r2SCAN+rVV10 predicts that a bilayer of SnSSe (S-Sn-Se from the bottom) on SnSe2 in AbC BcA stacking (sites lettered from the bottom, anions in capitals, strained to a common lattice) (remark: not checked against measurements) has an E_VBM − E_vac(top) at 0.24 of the way from Γ to M of -5.967 eV, a proportion of the valence-band-edge state localised in layer 1 from the bottom of 100 %, a proportion of the valence-band-edge state localised in layer 2 from the bottom of 0.00 %, a M-point conduction-band minimum (CBM) measured from the upper-surface vacuum level of -5.257 eV, a CBM weight on layer 1 from the bottom of 24 % and a CBM weight on layer 2 from the bottom of 76 %.
r2SCAN-D4//ωB97X-D3(BJ) predicts that the gas-phase dissociative electron attachment e⁻ + Nb(O)Et3 → NbEt3 + O⁻ (remark: not checked against measurements) has a thermodynamic threshold (T = 0 K) of 6.44 eV.